Simulation summary

formula; system; functional; remark; zinc-67 quadrupolar coupling C_Q [MHz]
a-InGaZnO4 (cooling rate 3 K/ps); "Zn atom (bonded to 4 O; 3.96 Å from the defect) at an O vacancy holding one H (charge -1; as H on metal; the missing O was bonded to 2 In, 1 Ga and 1 Zn; nearest metals Zn at 1.7 Å, Ga at 1.7 Å, In at 2.0 Å, In at 2.3 Å and Zn at 3.2 Å)"; HSE06 on r²SCAN geometries; "such values missed their lab check; a learned potential made the glass; it may ionize in a larger cell; metals trap two of the electrons, and in HSE06 such forms are almost never as stable as charge +1"; -21.6